Computed values

intermetallic La4Ni2Ru (101) in I-42d (nonmagnetic calculation) was studied in r2SCAN+rVV10, where its surface energy equals 0.89 J/m^2. ordered Hf0.5Zr1.5C in R-3m was studied in r2SCAN meta-GGA, where its magnetic moment equals 0.00 Bohr magnetons per atom. Within r2SCAN+rVV10, the calcium niobium oxide CaNb4O8 in Cm is found to have a B_0 of 183 GPa. Within G0W0 with the Bethe-Salpeter equation (from r2SCAN), Ruddlesden-Popper Ba2SnO4 in I4/mmm (remark: estimated for the indirect exciton, with the direct one at 4.91 eV) is found to have a calculated optical band gap (G0W0-BSE) of 4.54 eV. ZnZr8N4 in I4/m was studied in r2SCAN+rVV10, where its ρ equals 6.76 g/cm^3, its energy above the convex hull of competing phases equals 77 meV atom⁻¹, its crystal binding energy relative to isolated atoms equals 6.58 eV atom⁻¹ and its electronic density of states at the Fermi level N(E_F) equals 0.60 per eV per atom. Mn2RhTi2S8 in C2/m was studied in r2SCAN meta-GGA, where its ρ equals 3.97 g/cm^3 and its crystal binding energy relative to isolated atoms equals 4.57 eV atom⁻¹. the titanium gallium bismuth phosphide TiGa15Bi8P8 in C2 was studied in r2SCAN+rVV10, where its volume equals 25.1 Å³/atom. Ga2GeI8 in C2/m was studied in r2SCAN+rVV10, where its chain binding energy equals 155 meV/Å.